crystal, space group, system, method, remark, result
"amorphous mixed oxide of indium, gallium and zinc in the atomic proportions 1:1:4", -, "O atom (bonded to 3 Ga; 2.83 Å from the defect) at an O vacancy (charge +2; the missing O was bonded to 1 In, 1 Ga and 2 Zn; nearest metals Zn at 1.7 Å, Zn at 2.1 Å, Ga at 2.3 Å, In at 2.7 Å and Zn at 3.1 Å)", LAK on r²SCAN geometries, such values missed their lab check; a learned potential made the glass, quadrupole coupling C_Q of ¹⁷O 5.31 MHz
low-k organosilicate glass (SiCOH) with a 1:3 CH3:Si ratio (Si30C10O55H30 supercell), -, "one N2 molecule, energetically preferred site in one glass model, centered 2.81 Å from the nearest atom of the unperturbed network, closest approach N–H at 2.88 Å", r²SCAN+rVV10, not checked against measurements; the glass is a bond-switching model, "solution energy (from the free gas, negative if bound) -0.22 eV; zero-point correction to the solution energy 0.02 eV"
*BH2N(CH3)2 → *BHN(CH3)2 + *H over Mo(321), -, -, harmonic transition-state theory on rev-vdW-DF2, this method missed its lab check on barriers, "log10 of the forward rate constant in s⁻¹ (200 °C) 12.2; log10 of the forward rate constant in s⁻¹ (300 °C) 12.4; log10 of the forward rate constant in s⁻¹ (400 °C) 12.6; log10 of the backward rate constant in s⁻¹ (300 °C, per site at unit coverages) 7.3; log10 of the reaction probability per collision from the gas (300 °C) 0.0"
a-Si3N4 with 4.3 NH2/nm² and 4.3 NH/nm², -, "C atom (bonded to 3 H and Al; one of 2 alike) of intact adsorbed AlMe2(OiPr), coverage 0.86 × 10¹⁴ cm⁻²", PBEsol ΔSCF on r²SCAN+rVV10 geometries, "its lab check passed, but had no case like this; one small patch, and a learned potential made the glass; the surface is metastable, as it has a lower form", "core-level C 1s binding energy (from the vacuum level of the adsorbate-free surface, calibrated to one measured line) 287.51 eV"
the reaction CH3O* → CH3* + O* on Al-terminated γ-TiAl(110), -, -, RPBE//rev-vdW-DF2, not checked against measurements, reaction energy (each species adsorbed separately) -1.15 eV
bare Ru(0001), -, "reaction CH3O3S* → CH3O2S* + O* at a full inhibitor layer of methanesulfonic acid (bound by MeSO3H → CH3SO3* + ½ H2; 5.7 per nm²), 1.57 nm² cell", rev-vdW-DF2//r²SCAN+rVV10, r2SCAN+rVV10 missed its lab check on layers' densities and losses, activation barrier 1.50 eV
diamond cubic Si, Fd-3m, "B on Si's site next to Sb on Si's site, charge 0, atom: B with 3 Si at 2.07 to 2.08 Å and 1 Sb at 2.31 Å, part of the defect", r²SCAN ΔSCF, "such values missed their lab check, which had only other elements; one k-point can split like atoms by about 0.3 eV", core-level B 1s binding-energy shift (relative to B on Si's site at charge -1) 0.70 eV; initial-state part of the B 1s shift (relative to B on Si's site at charge -1) 0.73 eV; final-state (screening) part of the B 1s shift (relative to B on Si's site at charge -1) -0.03 eV
"reaction of NH2OH, via its O atom, with the WO3 cluster model WO2(OH)-OWO2OH that breaks the W–O bond in aqueous solution", -, "3 additional explicit H₂O, etchant at 1 mol L⁻¹, path starting with binding of the new group at the metal center", LC-ωPBE-D3(BJ)/SMD//B3LYP-D4, "this method missed its lab check; no saddle was found, so a constrained structure stands in for it; in ωB97M-V/SMD it lies below a neighboring minimum, so is no barrier from that side; includes the metal's uptake of water; the metal may hold too few waters; forms with a further bridge, which can be much lower, were left out", "Gibbs energy of the third transition state relative to the separated reactants (W-O breaks, 25 °C) 0.5 kJ/mol"
self-supporting (100)-cut sheet of tetragonal anatase (I41/amd) TiO2 made up of 8 layers of cations, -, "2×1 surface unit cell, area 72 Å², HF adsorbed on both sides, 7 on each", r²SCAN+rVV10, not checked against measurements, "surface energy (mean of both faces, relative to the crystal and free HF at 0 K) -0.9 J/m²; energy change from the bare film (per HF taken up, negative if favorable) -1.218 eV"
electron-induced dipolar dissociation of gaseous SnBr2 into Br⁻ and SnBr⁺, -, -, ωB97M-V//ωB97X-D3(BJ), not checked against measurements, thermochemical threshold energy at 0 K 7.11 eV
clean RuAl(110), -, "surface Ru atom (bonded to H, 6 Al and 4 Ru, and to Si of the adsorbate; 0.2 Å above the adsorbate-free surface's top heavy atom) beside intact adsorbed SiH3, coverage 1.00 × 10¹⁴ cm⁻²", r²SCAN+rVV10, "partly dissociated, with a bond stretched by over 18%; at best metastable, as a reacted form is lower", bond length Ru-H 1.69 Å; shortest bond length Ru-Al 2.56 Å; longest bond length Ru-Al 2.69 Å; shortest bond length Ru-Ru 2.99 Å; longest bond length Ru-Ru 3.15 Å; bond length Ru-Si (to the adsorbate) 2.65 Å
"amorphous mixed oxide of indium, gallium and zinc in the atomic proportions 10:1:1", -, "O atom (neighbours In at 2.05 Å (which has 4 O), In at 2.05 Å (5 O), In at 2.07 Å (5 O)), quenched sample no. 3, free of defects, convolved with a 1 eV broadening function, energies calibrated on the observed peak of ZnO", LAK with a full core hole on r²SCAN geometries, such values missed their lab check; a learned potential made the glass, onset of the O K-edge absorption (where the cross-section reaches 0.25 Mb) 531.22 eV; centroid of the O K-edge absorption (over 528 to 548 eV) 538.12 eV; peak energy of the O K-edge absorption (1st of 3 peaks) 532.4 eV; peak energy of the O K-edge absorption (2nd of 3 peaks) 535.5 eV; peak energy of the O K-edge absorption (3rd of 3 peaks) 538.8 eV
Ni2Si, Pnma, "single-crystalline, (010) top surface, in-plane current with I ⟂ [100], specularity parameter p = 0 at all surfaces", r²SCAN + a Boltzmann size-effect model, not checked against measurements; its bulk resistivity comes from a calculation that missed its lab check, square-wire resistivity at 295 K (5 nm wide) 44.1 μΩ cm; square-wire resistivity at 295 K (10 nm wide) 31.9 μΩ cm; square-wire resistivity at 295 K (20 nm wide) 25.8 μΩ cm
"lutetium-doped zinc blende AlN, 25 at.% on the cation sublattice", -, "unstressed, disorder represented by a single Al36Lu12N48 quasirandom cell", r²SCAN+rVV10, -, mean Bader charge of Al 2.48 e; mean Bader charge of Lu 1.90 e; mean Bader charge of N -2.34 e
HfSiO4, I41/amd, "fluorine interstitial, in the lowest-energy configuration along its migration path", HSE, a rival form or path lies close; not checked against measurements, "relaxation volume (charge +1, Fermi level at the valence band top) 9.1 Å³; relaxation volume (charge +1, Fermi level at the conduction band bottom) 13.1 Å³"
amorphous SiO2 surface bearing 4.1 OH groups per nm², -, "trimethylaluminium adsorbed, 1.45 nm² supercell", rev-vdW-DF2//r²SCAN+rVV10, not checked against measurements; one patch of a glass that a learned potential made; the slab has a lower form, molecular adsorption energy (negative if bound) -0.95 eV
Ge, -, "substitutional silver, total spin moment of 1 μB in the 0 charge state and 2 μB in the -1 charge state", HISS, the spin is unsure; such values missed their lab check, vertical emission energy if radiative (electron capture at charge 0) 0.65 eV; vertical photoionization energy (electron release from charge -1) 0.80 eV; vertical emission energy if radiative (hole capture at charge -1) 0.26 eV; vertical photoionization energy (hole release from charge 0) 0.42 eV
bixbyite In2O3, Ia-3, "arsenic atom occupying an indium lattice site, +2 charge state, on the S6 indium site", GGA-PBEsol, -, distance from As to O (the 6 nearest O) 1.90 Å; stretching force constant between As and O (the 6 nearest O) 4.1 eV/Å²
gas-phase EI fragmentation pathway SnFBr + e⁻ → SnBr + F⁺ + 2e⁻, -, -, PBE0-D3(BJ)//ωB97X-D3(BJ), not checked against measurements, thermochemical threshold energy at 0 K 22.34 eV
adsorbate-free W(110) against non-crystalline Si3N4 with 4.3 NH2 and 4.3 NH per square nanometre, -, "initial uptake of HfCl4 after the inhibitor trimethylamine (100 Pa; a layer with a one-molecule gap in each cell wherever it stays), precursor pressure of 10 Pa", transition-state theory on r²SCAN+rVV10 (no better than guessing on published processes), "this method missed its lab check on sticking probabilities; first steps on ideal surfaces, not a film's selectivity; one patch of a glass that a learned potential made; the slab has a lower form; this approach missed its lab check on selectivity; uptake on Si3N4 may be too high; uptake on W(110) is rough", log10 of the uptake rate on W(110) over that on Si3N4 (150 °C) 0.0
ordered Hf0.5Zr0.5O2, Pc, "missing oxygen atom, O site, CN = 2 Hf + 2 Zr, ⟨d⟩ = 2.19 Å, M = 1 μB (q = -1) and 0 μB (q = -2)", HISS, "such barriers missed their lab check, and real ones can be far lower", classical capture barrier from the configuration-coordinate curves (electron capture at charge -1) 0.03 eV; Marcus capture barrier (electron capture at charge -1) 0.03 eV
Hf monovacancy in a freestanding 1T-phase HfS2 monolayer, -, -, dielectric-dependent range-separated hybrid r²SCAN, such values missed their lab check, transition level above valence band (0/-2) 1.98 eV; transition level below conduction band (0/-2) 1.07 eV; transition level relative to the vacuum level (0/-2) -5.51 eV
non-crystalline In-Zn oxide of metal composition In:Zn = 1:2, -, "Zn atom (with a share of the trapped electrons; neighbours O at 1.92, 1.96 and 2.02 Å; nearest metal In at 2.67 Å; 1.98 Å from the defect) at an O vacancy (charge 0; the missing O was bonded to 2 In and 2 Zn; nearest metals In at 2.0 Å, Zn at 2.0 Å, Zn at 2.1 Å, In at 2.4 Å and Zn at 3.4 Å)", HSE06 on r²SCAN geometries, "such values missed their lab check; a learned potential made the glass; it may ionize in a larger cell; the sign means little, as η is near 1", quadrupole coupling C_Q of ⁶⁷Zn -27.9 MHz; field-gradient asymmetry η 0.90
Al, Fm-3m, "under (111)[1-10] shear, all other stress components relaxed", r²SCAN, this method missed its lab check; in r2SCAN an instability sets in before the peak, ideal shear strength (first peak of the true stress) 4.74 GPa; ratio of the ideal strength to the shear modulus 0.116